Ca3Ta2O8 in #166 was studied in PBEsol (remark: doubtful: the cell is unstable against strain in DFT), where its C11 equals 111.3 GPa, its C12 equals 64.22 GPa, its C13 equals 83.79 GPa, its C33 equals 257.3 GPa and its C44 equals -96.54 GPa.